First-principles data

Q: What does PBEsol give for Ca3La4 [I4/mmm]?
A: The average DOS within approximately ±0.2 eV of the Fermi level is 1.236 states/eV per atom, the arithmetic mean of the Voigt and Reuss shear moduli is 12.50 GPa, the Hill-averaged Young's modulus is 31.69 GPa, the single-crystal elastic constant C11 is 43.49 GPa, the single-crystal elastic constant C12 is 5.18 GPa and the single-crystal elastic constant C13 is 18.41 GPa.

Task: estimate the r²SCAN result for NbCo [No. 10].
Answer: a-axis lattice constant 4.647 Å, unit-cell parameter b 2.746 Å, cell length c 6.795 Å, mass density 9.084 g/cm^3, average nearest-neighbor distance 2.584 Å and average distance from Co to its 12 nearest neighbors 2.695 Å

Q: What does SCAN+rVV10 give for Br substituting for O (6-fold site) in Sr6HfO8 [Fm-3m] (12.5% Br)?
A: The cell spin magnetic moment is 1 Bohr magnetons and the largest local spin magnetic moment μ_spin is 0.025 Bohr magnetons.

Task: estimate the mBEEF result for the (100) surface of WMoCr [P4/nmm] (4.6 Å film) (remark: doubtful: it includes the strain energy of another functional's geometry).
Answer: surface energy σ 3.5 J/m2